Simulation summary

Within r²SCAN, Al8 Mg1 Ni6 (space group R$\bar{3}$, #148) is found to have a Bader volume averaged over Mg sites of 5.3 Å^3, a Bader volume averaged over Ni sites of 23.0 Å^3 and a Bader volume averaged over Al sites of 7.9 Å^3. Nb2 O7 Sr2 (space group C2/m, #12) was studied in r²SCAN, where its m*$_{DOS}$ (electrons) equals 9.3 mₑ, its effective density of states in the conduction band at 300 K equals 7.2e+20 per cm³, its energy separation to the next conduction band equals 0.12 eV, its hole effective mass equals 2.6 mₑ, its valence-band density-of-states effective mass equals 2.6 mₑ and its N$_{V}$ (300 K) equals 1.1e+20 per cm³. Within r2SCAN+U, O7 P2 V1 (space group P$\bar{1}$, #2) is found to have a bulk modulus divided by modulus of rigidity of 1.09, a longitudinal acoustic velocity of 5.76 km s⁻¹, a shear-wave speed c$_{s}$ of 3.70 km s⁻¹, a mean acoustic wave velocity of 4.06 km s⁻¹, a T$_{D}$ of 521 K and a κ$_{L}$,min of 1.4 W m⁻¹ K⁻¹. Br4 Rb1 U1 (space group C2/c, #15) was studied in r2SCAN+U, where its E above hull equals 71 meV per atom and its ρ$_{calc}$ equals 4.82 g/cm3. C2 P1 Si1 Zr4 (space group P$\bar{6}$m2, #187) was studied in r²SCAN, where its N(E$_{F}$) equals 0.34 per eV per atom. LaMg14Al (space group Amm2) was studied in r²SCAN, where its Drude plasma frequency equals 4.09 eV, its root-mean-square Fermi velocity equals 6.15 ×10⁵ m/s, its ρ$_{0}$ × λ equals 19.6 ×10⁻¹⁶ Ω m², its ω$_{p}$,min equals 3.06 eV, its maximum Drude plasma frequency equals 4.54 eV and its ρλ product along the best axis equals 16.3 ×10⁻¹⁶ Ω m². Within r²SCAN, Fe4 Pd1 Ti5 (space group P4/mmm, #123) is found to have a volume per atom of 13.8 Å³/atom. Within r²SCAN, Sc1 Y3 (space group Imm2, #44) is found to have a width of the energy range where the principal components of Re ε differ in sign of 0.00 eV and a mean interband ε″ (800–2500 nm) of 26. Ba2 Co1 O6 Ti1 (space group C2/m, #12) was studied in r2SCAN+U, where its stiffness coefficient c$_{44}$ equals 24.4 GPa, its stiffness coefficient c$_{55}$ equals 45.9 GPa, its stiffness coefficient c$_{66}$ equals 61.2 GPa, its stiffness coefficient c$_{15}$ equals 7.0 GPa, its stiffness coefficient c$_{25}$ equals 4.7 GPa and its stiffness coefficient c$_{35}$ equals 8.0 GPa. Within r²SCAN, Ni7 V5 (space group C2/m, #12) is found to have a per-atom electron population of the occupied V(3d) states of 4.0, an occupied V 3d band centre relative to E$_{F}$ of -2.10 eV, a per-atom electron population of the occupied Ni(3d) states of 8.8 and an occupied Ni 3d band centre relative to E$_{F}$ of -2.36 eV. Sc2CoPtGa4 (space group Amm2) was studied in r²SCAN, where its per-atom electron population of the occupied Ga(4s) states equals 1.1, its occupied Ga 4s band centre relative to E$_{F}$ equals -6.86 eV, its per-atom electron population of the occupied Ga(4p) states equals 2.4 and its occupied Ga 4p band centre relative to E$_{F}$ equals -3.32 eV. C14H19CrNO2S2 (space group P-1) was studied in r2SCAN+rVV10, where its d$_{NN}$(H–C) equals 1.08 angstrom, its d$_{NN}$(C–O) equals 1.16 angstrom, its d$_{NN}$(N–C) equals 1.33 angstrom, its d$_{NN}$(C–S) equals 1.71 angstrom and its d$_{NN}$(Cr–C) equals 1.81 angstrom.